{"compound": "orthorhombic Cu4AgAl3", "space_group": "Pmma", "method": "DFT (r2SCAN)", "interband ε2 (3 eV)": 15, "interband ε2 (5 eV)": 5.5}
{"compound": "tetragonal Cu2RhSn", "space_group": "P4/mmm", "method": "DFT (r2SCAN)", "interband ε2 (0.5 eV)": 23, "interband ε2 (0.75 eV)": 29, "interband ε2 (1 eV)": 26, "interband ε2 (1.25 eV)": 18, "interband ε2 (1.5 eV)": 15, "interband ε2 (2 eV)": 13}
{"compound": "Ba3Mg4Zn4", "space_group": "Immm", "method": "DFT (r2SCAN)", "interband ε2 (0.5 eV)": 87, "interband ε2 (0.75 eV)": 51, "interband ε2 (1 eV)": 33, "interband ε2 (1.25 eV)": 22, "interband ε2 (1.5 eV)": 21, "interband ε2 (2 eV)": 20}
{"compound": "hexagonal CaAgSb", "space_group": "P-62m", "method": "DFT (r2SCAN)", "interband ε2 (3 eV)": 18, "interband ε2 (5 eV)": 5.2}
{"compound": "La4Ni3Si", "space_group": "Pmm2", "method": "DFT (r2SCAN)", "interband ε2 (0.5 eV)": 59, "interband ε2 (0.75 eV)": 42, "interband ε2 (1 eV)": 32, "interband ε2 (1.25 eV)": 27, "interband ε2 (1.5 eV)": 24, "interband ε2 (2 eV)": 22}
{"compound": "Zr3Ti13", "space_group": "Amm2", "method": "DFT (r2SCAN)", "interband ε2 (0.5 eV)": 52, "interband ε2 (0.75 eV)": 57, "interband ε2 (1 eV)": 43, "interband ε2 (1.25 eV)": 36, "interband ε2 (1.5 eV)": 33, "interband ε2 (2 eV)": 31}
{"compound": "FeNi3", "space_group": "I4/mmm", "method": "DFT (r2SCAN)", "interband ε2 (3 eV)": 13, "interband ε2 (5 eV)": 4.9}
{"compound": "orthorhombic Mg2Pt3Si5", "space_group": "Cmc21", "method": "DFT (r2SCAN)", "interband ε2 (0.5 eV)": 59, "interband ε2 (0.75 eV)": 44, "interband ε2 (1 eV)": 34, "interband ε2 (1.25 eV)": 28, "interband ε2 (1.5 eV)": 23, "interband ε2 (2 eV)": 18}
{"compound": "monoclinic MgAg2Au8", "space_group": "C2/m", "method": "DFT (r2SCAN)", "interband ε2 (0.5 eV)": 114, "interband ε2 (0.75 eV)": 67, "interband ε2 (1 eV)": 31, "interband ε2 (1.25 eV)": 14, "interband ε2 (1.5 eV)": 7.7, "interband ε2 (2 eV)": 3.5}
{"compound": "hexagonal YMnGe3", "space_group": "P63/mmc", "method": "DFT (r2SCAN)", "interband ε2 (0.5 eV)": 56, "interband ε2 (0.75 eV)": 47, "interband ε2 (1 eV)": 39, "interband ε2 (1.25 eV)": 33, "interband ε2 (1.5 eV)": 24, "interband ε2 (2 eV)": 25}
{"compound": "orthorhombic Y4Ni3Ir", "space_group": "Pmm2", "method": "DFT (r2SCAN)", "interband ε2 (3 eV)": 11, "interband ε2 (5 eV)": 5.7}
{"compound": "Sc3Cu4Zn2", "space_group": "C2/m", "method": "DFT (r2SCAN)", "interband ε2 (3 eV)": 9.4, "interband ε2 (5 eV)": 8.2}
{"compound": "orthorhombic Ba3Al2SnSi", "space_group": "Imm2", "method": "DFT (r2SCAN)", "interband ε2 (0.5 eV)": 5.5, "interband ε2 (0.75 eV)": 8.2, "interband ε2 (1 eV)": 11, "interband ε2 (1.25 eV)": 11, "interband ε2 (1.5 eV)": 12, "interband ε2 (2 eV)": 12}
{"compound": "rhombohedral IrBi4", "space_group": "R-3m", "method": "r²SCAN+rVV10", "interband ε2 (0.5 eV)": 36, "interband ε2 (0.75 eV)": 19, "interband ε2 (1 eV)": 18, "interband ε2 (1.25 eV)": 16, "interband ε2 (1.5 eV)": 18, "interband ε2 (2 eV)": 21}
{"compound": "CaAgGe", "space_group": "Imm2", "method": "DFT (r2SCAN)", "interband ε2 (0.5 eV)": 18, "interband ε2 (0.75 eV)": 11, "interband ε2 (1 eV)": 6.5, "interband ε2 (1.25 eV)": 7.8, "interband ε2 (1.5 eV)": 9.6, "interband ε2 (2 eV)": 19}
{"compound": "rhombohedral YPd2CuAl4", "space_group": "R-3m", "method": "DFT (r2SCAN)", "interband ε2 (3 eV)": 9.8, "interband ε2 (5 eV)": 7.0}
{"compound": "monoclinic Mg8Ga2Ge", "space_group": "C2/m", "method": "DFT (r2SCAN)", "interband ε2 (3 eV)": 14, "interband ε2 (5 eV)": 2.4}
{"compound": "tetragonal Ca3Rh2Ag", "space_group": "P4/mmm", "method": "DFT (r2SCAN)", "interband ε2 (0.5 eV)": 50, "interband ε2 (0.75 eV)": 61, "interband ε2 (1 eV)": 38, "interband ε2 (1.25 eV)": 23, "interband ε2 (1.5 eV)": 19, "interband ε2 (2 eV)": 10}
{"compound": "cubic GdPt3", "space_group": "Pm-3m", "method": "DFT (r2SCAN)", "interband ε2 (3 eV)": 17, "interband ε2 (5 eV)": 11}
{"compound": "orthorhombic La3GeC", "space_group": "Pmc21", "method": "DFT (r2SCAN)", "interband ε2 (0.5 eV)": 12, "interband ε2 (0.75 eV)": 12, "interband ε2 (1 eV)": 12, "interband ε2 (1.25 eV)": 18, "interband ε2 (1.5 eV)": 17, "interband ε2 (2 eV)": 15}
{"compound": "orthorhombic CaAuInGa", "space_group": "Cmc21", "method": "DFT (r2SCAN)", "interband ε2 (3 eV)": 16, "interband ε2 (5 eV)": 4.8}
{"compound": "MgNb3S6", "space_group": "P6322", "method": "DFT (r2SCAN)", "interband ε2 (0.5 eV)": 0.46, "interband ε2 (0.75 eV)": 0.03, "interband ε2 (1 eV)": 0.00, "interband ε2 (1.25 eV)": 0.13, "interband ε2 (1.5 eV)": 0.65, "interband ε2 (2 eV)": 3.1}
{"compound": "orthorhombic LaPd2Zn5", "space_group": "Immm", "method": "DFT (r2SCAN)", "interband ε2 (3 eV)": 6.1, "interband ε2 (5 eV)": 5.2}
{"compound": "FeRuRhSn", "space_group": "F-43m", "method": "DFT (r2SCAN)", "interband ε2 (3 eV)": 17, "interband ε2 (5 eV)": 7.1}